Simulation summary

Compound; Functional; Remark; Result
Ta in place of one Mo atom 1.1 Å below the Si-terminated tetragonal MoSi2(112) surface; rev-vdW-DF2; this method missed its lab check on pure metals; "reaction energy ΔE for host + Ta(s) → Ta-substituted host + Mo(s) 0.30 eV; ΔE_seg (this site minus the equivalent site at 5.0 Å depth) -0.21 eV"
B⁻ formation from gaseous B(SiH3) by electron attachment with loss of neutral SiH3; CCSD(T)//ωB97X-D3(BJ); "not checked against measurements; a structure keeps a stray imaginary mode"; E_th (thermochemical, 0 K) 2.27 eV